Calculated properties

* anatase TiO₂ with scandium replacing 3 of the titanium atoms and 1 scandium interstitial in every 12 formula units, lowest-energy configuration found, zero stress, space group P1: PBEsol (remark: not checked against measurements) lowest zone-center optical phonon (37-atom cell, no LO-TO splitting) 88 cm-1, highest zone-center optical phonon (37-atom cell, no LO-TO splitting) 830 cm-1
* an isolated pair of neutral Ga and Pt atoms, lowest electronic state found, relative to the separate atoms: scalar-relativistic ωB97M-V (remark: not checked against measurements; lacks spin-orbit coupling, which matters here) interaction energy (1 Å apart) 185.5 eV, interaction energy (1.1 Å apart) 116.9 eV, interaction energy (1.2 Å apart) 72.62 eV, interaction energy (1.3 Å apart) 44.52 eV, interaction energy (1.4 Å apart) 26.57 eV, interaction energy (1.5 Å apart) 15.08 eV